Computed values

With rev-vdW-DF2//r²SCAN+rVV10, we obtain for the reaction O-H* + Hf(MeCp)2Me(OMe) → O-Hf(MeCp)2Me* + MeOH (Hf(MeCp)2Me(OMe) = methoxo(methyl)bis(methylcyclopentadienyl)hafnium) at a full inhibitor layer of bis(dimethylamino)dimethylsilane (bound by SiMe2(NMe2)2 + H* → SiC4H12N* + C2H7N; 2.1 per nm²) on a-SiO₂ with an OH site density of 4.1 sites/nm² (surface cell area 1.45 nm²) (remark: not checked against measurements; one patch of a glass that a learned potential made; the slab has a lower form) a TS energy relative to separated reactants of 0.78 eV, an activation barrier from the adsorbed state of 1.66 eV, a transition-state destabilization by the inhibitor (positive if raised), inhibited minus uninhibited surface at their respective best sites of 1.51 eV, an adsorbed-product state energy with respect to the isolated reactants of 0.80 eV and a net reaction energy with reactants and products at infinite separation of 1.02 eV.

Calculations on the reaction N-H* + Ru(EtCp)2 → N-Ru(EtCp)* + EtCpH (Ru(EtCp)2 = bis(ethylcyclopentadienyl)ruthenium) at a full inhibitor layer of 1,2,4-triazole (bound by triazole + NH2* → C2H2N3* + NH3; 3.4 per nm²) on amorphous Si₃N₄ film surface with NH₂ and NH site densities of 4.3 and 4.3 nm⁻², respectively (surface cell area 1.16 nm²) with rev-vdW-DF2//r²SCAN+rVV10 (remark: not checked against measurements; its edge-sharing tetrahedra may be unusually reactive; one patch of a glass that a learned potential made; the slab has a lower form) yield a TS energy relative to separated reactants of 2.41 eV, an activation barrier from the adsorbed state of 3.22 eV, a transition-state destabilization by the inhibitor (positive if raised), inhibited minus uninhibited surface at their respective best sites of 0.79 eV, an adsorbed-product state energy with respect to the isolated reactants of 1.21 eV and a net reaction energy with reactants and products at infinite separation of 2.04 eV.

With rev-vdW-DF2//r²SCAN+rVV10, we obtain for the reaction RuO4 → RuO3* + O* at a full inhibitor layer of HCOOH (bound by HCOOH → CHO2* + ½ H2; 7.6 per nm²), less one molecule per cell, on Ru (0001), bare (surface cell area 1.57 nm²) (remark: not checked against measurements; its electronic state is in doubt; the inhibitors move aside, over an unknown barrier) a TS energy relative to separated reactants of -1.11 eV, an activation barrier from the adsorbed state of 1.01 eV and a transition-state destabilization by the inhibitor (positive if raised), inhibited minus uninhibited surface at their respective best sites of 3.43 eV.